{"compound": "R-3m Y2C(0001) on P63/mmc NbSe2(0001)", "method": "r2SCAN+rVV10", "work per unit area to separate the interface into two free surfaces [J m-2]": 2.88, "shortest interatomic distance across the interface [angstrom]": 2.73, "Φ(film) − Φ(substrate) [eV]": -1.78}
{"compound": "Immm Rb2PtS2(001) on F-43m ZnS(110)", "method": "r2SCAN+rVV10", "work per unit area to separate the interface into two free surfaces [J m-2]": 0.250, "shortest interatomic distance across the interface [angstrom]": 3.35, "dipole-induced potential shift at the interface [eV]": -1.32}
{"compound": "W(111) (Pm-3n)/orthorhombic Cu3AsS4(010) stack", "method": "r2SCAN+rVV10", "remark": "this method failed a lab check: work of separation", "work per unit area to separate the interface into two free surfaces [J m-2]": 3.93}
{"compound": "tetragonal WSi2(001)/tetragonal BaTiO3(100) stack", "method": "r2SCAN+rVV10", "shortest interatomic distance across the interface [angstrom]": 1.69, "dipole-induced potential shift at the interface [eV]": 0.510}
{"compound": "Ge(001)–PtGe interface", "method": "r2SCAN", "γ_int [J m-2]": 0.799}
{"compound": "Ga2GeSe", "space_group": "I-42d", "method": "an estimate of the branch point (r2SCAN+rVV10)", "branch-point energy relative to the valence band maximum [eV]": 0.22}
{"compound": "orthorhombic LaRh(010)/monoclinic BiS2(10-1)", "method": "r2SCAN+rVV10 with HSE06 band edges", "remark": "this method failed a lab check: a barrier's change between two metals on one substrate", "φ_Bn [eV]": 0.0801, "φ_Bp [eV]": 1.35}
{"compound": "tetragonal AlInAs2(100) [zincblende (110)]/monoclinic La2SiO5(10-1) stack", "method": "r2SCAN+rVV10", "work per unit area to separate the interface into two free surfaces [J m-2]": 1.25, "shortest interatomic distance across the interface [angstrom]": 1.79, "dipole-induced potential shift at the interface [eV]": 1.70}